Calculations on Mn3PdNi4 (Pmm2) with DFT-r2SCAN (remark: not the ground state) yield a net spin moment of 1.84 μ_B/atom.
Calculations on orthorhombic EuNi10Ga3 (Fmm2, No. 42) with PBE+U yield a net spin moment of 0.45 μ_B/atom.
Measurements on MnSi (P213) find a saturation moment per atom of 0.2 μB (below Curie temperature). Calculations on B20 manganese monosilicide (P213, No. 198) with r2SCAN+rVV10 yield a net spin moment of 1.01 μ_B/atom.
Calculations on MnNi4Au (P-1) with DFT-HSE06 (remark: not the ground state) yield a net spin moment of 0.44 μ_B/atom.